Q: What does HSE06 give for Sr(AsF3)(AsF6)2 [P212121]?
A: The theoretical VBM–CBM gap is 7.33 eV.

Task: estimate the r2SCAN result for Nb₅VMo₆ [Immm, No. 71].
Answer: formation energy per atom -0.11 eV atom⁻¹

Task: estimate the r2SCAN result for ordered Sr₀.₅Ca₁.₅Pb [Pmc2₁, No. 26].
Answer: ⟨V_Bader⟩(Sr) 23.7 Å3, ⟨V_Bader⟩(Ca) 17.6 Å3 and ⟨V_Bader⟩(Pb) 64.6 Å3

Q: What does r2SCAN+rVV10 give for BaZnSn₂F₈ [P-1, No. 2]?
A: The ⟨V_Bader⟩(Ba) is 23.3 Å3, the ⟨V_Bader⟩(Zn) is 9.1 Å3, the ⟨V_Bader⟩(Sn) is 20.3 Å3 and the ⟨V_Bader⟩(F) is 13.8 Å3.

Q: What does r2SCAN+rVV10 give for K2Mg2BiSb [P4mm]?
A: The cell volume per atom is 32.2 Å^3/atom.

Task: estimate the r2SCAN result for PbBiSbO₆ [P-31c, No. 163].
Answer: magnitude of e²qQ/h at the O site 6.47 MHz and position of the highest-frequency peak in the oxygen NQR spectrum 1.91 MHz

Q: What does r2SCAN give for TmAu [Cmcm] (remark: metallic, and in good metals electrons carry most of the heat)?
A: The ratio of bulk to shear moduli (K/G) is 5.93, the longitudinal sound velocity is 2.98 km s⁻¹, the speed of sound (transverse waves) is 1.10 km s⁻¹, the mean acoustic wave velocity is 1.25 km s⁻¹, the Debye temperature θ_D is 132 K and the minimal lattice thermal conductivity (k_min) is 0.36 W/(m K).

Task: estimate the r2SCAN result for Sc14HfZr [Amm2].
Answer: magnetic moment per atom 0.49 Bohr magnetons per atom

Task: estimate the r2SCAN result for NaLi₃Pa₂Se₆ [C2/m, No. 12].
Answer: CBM effective mass 5.00 mₑ

Q: What does r2SCAN+rVV10 give for Cs2MnTiTe4 [Fddd]?
A: The magnetic polarization J is 0.18 T.

Q: What does r2SCAN+rVV10 give for HgPu₂Br₆ [C2/m, No. 12]?
A: The max. atomic-sphere spin moment m_s is 4.81 μB.

Task: estimate the r2SCAN result for Sc₄Cu₃Ag [Pmmm, No. 47].
Answer: ε_2^inter(0.5 eV) 79, ε_2^inter(0.75 eV) 25, ε_2^inter(1 eV) 9.6, ε_2^inter(1.25 eV) 7.3, ε_2^inter(1.5 eV) 6.4 and ε_2^inter(2 eV) 6.5

Q: What does r2SCAN give for Nb₄SnC₂N [P-6m2, No. 187]?
A: The average QTAIM charge of Nb is 1.52 e, the average QTAIM charge of Sn is -0.63 e, the average QTAIM charge of C is -1.90 e and the average QTAIM charge of N is -1.65 e.

Task: estimate the r2SCAN+U result for CoReO₄ [Cmmm, No. 65].
Answer: cell volume per atom 10.8 Å^3/atom

Q: What does r2SCAN+rVV10 give for Ba2Hf3Se8 [C2/m]?
A: The energy separation ΔE to the next valence band is 0.00 eV.

Task: estimate the r2SCAN result for MgRu₂Sb₂ [I4/mmm, No. 139].
Answer: average QTAIM charge of Mg 1.58 e, average QTAIM charge of Ru -0.67 e and average QTAIM charge of Sb -0.12 e

Q: What does r2SCAN give for Mg₃Rh₄Sb [R-3m, No. 166]?
A: The ⟨V_Bader⟩(Mg) is 5.2 Å3, the ⟨V_Bader⟩(Rh) is 22.1 Å3 and the ⟨V_Bader⟩(Sb) is 17.1 Å3.

Q: What does r2SCAN give for Y₂Co₂IrB₆ [Cmmm, No. 65]?
A: The B 2p PDOS per atom integrated over occupied states is 2.6 and the band center ε_2p − E_F of occupied B states is -4.05 eV.

Task: estimate the r2SCAN+rVV10 result for Ag5AsSe4 [P1].
Answer: first-neighbor distance r(As–Se) 2.41 Å and first-neighbor distance r(Ag–Se) 2.54 Å

Task: estimate the r2SCAN result for LaMnCoC₂ [I-4m2, No. 119].
Answer: Fermi-level density of states 0.36 per eV per atom

Q: What does r2SCAN+U give for Ag₂MnCl₆ [P2₁/c, No. 14]?
A: The Fermi-level density of states is 0.36 per eV per atom.

Task: estimate the r2SCAN result for La₂RhPdAs₂O₂ [P-4m2, No. 115].
Answer: O 2p PDOS per atom integrated over occupied states 4.7 and band center ε_2p − E_F of occupied O states -4.25 eV

Q: What does r2SCAN give for Mg14AlSi [P-6m2]?
A: The formation energy per atom is 0.04 eV atom⁻¹.

Q: What does r2SCAN give for Li2Pd3P [R-3m]?
A: The first-neighbor distance r(Pd–P) is 2.38 Å and the Li–Li nearest-neighbor distance is 2.68 Å.